{"compound": "Ba2Zn4AlGaCd2", "space_group": "Amm2, No. 38", "method": "PET-MAD-S 1.6 (machine-learned potential)", "energy of formation [eV per atom]": -0.3}
{"compound": "MgSiAs2", "space_group": "Cm, No. 8", "method": "PET-MAD-S 1.6 (machine-learned potential)", "energy of formation [eV per atom]": -0.4}
{"compound": "Zr2TiRh3", "space_group": "P4/mmm, No. 123", "method": "HSE06", "remark": "doubtful: it includes the strain energy of another functional's geometry", "energy of formation [eV per atom]": -0.9}
{"compound": "Ga4GeP2Se", "space_group": "I-42m", "method": "r2SCAN", "energy of formation [eV per atom]": -0.4}
{"compound": "Tl2PtCl6", "space_group": "Fm-3m, No. 225", "method": "LDA", "remark": "doubtful: it includes the strain energy of another functional's geometry", "energy of formation [eV per atom]": -0.9}
{"compound": "LiTlO", "space_group": "R-3m, No. 166", "method": "r²SCAN+rVV10", "energy of formation [eV per atom]": -1.4}
{"compound": "Ba3TiSn2O9", "space_group": "P-3m1, No. 164", "method": "r2SCAN", "energy of formation [eV per atom]": -2.8}
{"compound": "Li3BiS4", "space_group": "I-42m, No. 121", "method": "LDA", "remark": "doubtful: it includes the strain energy of another functional's geometry", "energy of formation [eV per atom]": -0.8}